Computed values

[r2SCAN+SOC] LaSc₂Co (space group P4/mmm): La orbital moment for magnetization along the c axis = 0.004 μB, Sc orbital moment for magnetization along the c axis = -0.007 μB, Co orbital moment for magnetization along the a axis = 0.050 μB
[r2SCAN+SOC] MnCuP (space group Pnma): orbital magnetic moment of manganese with spins along the b axis = 0.004 μB, Mn orbital moment for magnetization along the a axis = 0.005 μB
[r2SCAN+SOC] MnFe₈ (space group I4/mmm): Mn orbital moment for magnetization along the c axis = 0.003 μB, Mn orbital moment for magnetization along the a axis = 0.007 μB
[r2SCAN+SOC] MgCoNiAl (space group F-43m): Co orbital moment for magnetization along the a axis = 0.049 μB